Calculated properties

According to PET-MAD, anharmonic (SCPH), static frequency at 300 K, on a structure that the potential relaxed and DFT didn't, PbBiO2F (space group P-1) (temperature: 300) has a lowest static optical phonon frequency at Γ (SCPH, ML potential, 300 K) of 52 cm-1.
At the DFT-r2SCAN level, Ca2GdAs2 (space group R-3m) shows a net magnetic moment μ of 0.00 μB per atom.
According to HSE06 with spin-orbit coupling, NaTl3Te4 (space group I422) has a HSE06 band gap including spin-orbit coupling of 0.60 eV, a VBM spin splitting (HSE06) of 6 meV, a conduction-band-edge spin splitting calculated with HSE06 of 94 meV, a HSE06 VBM valley splitting of 6 meV and a difference between the minimum direct gap and the fundamental gap (HSE06+SOC) of 0.13 eV.
According to DFT-HSE06, Rb3Nd2Ag3O6 (space group R-3) (remark: 4f levels left out) has a calculated Eg of 3.77 eV.
According to r2SCAN+rVV10, K2SiAs2 (space group Ibam) has a crystallographic density Dx of 2.94 g/cm³, an E_hull (compound itself excluded from the hull) of -87 meV atom⁻¹ and a cohesive energy of 3.14 eV atom⁻¹.
According to r2SCAN+rVV10, BaCa3As2O (space group I4mm) has a net magnetic moment μ of 0.00 μB per atom.
According to r2SCAN+rVV10, CsCuCdS2 (space group Cmme) has a cell volume per atom of 26.3 Å³ per atom.
At the r2SCAN+rVV10 level, Li2FeI4 (space group P-42m) shows a net magnetic moment μ of 0.00 μB per atom.